HSE gives FeCoNi4 (space group Pm) a net moment of 1.29 μB per atom.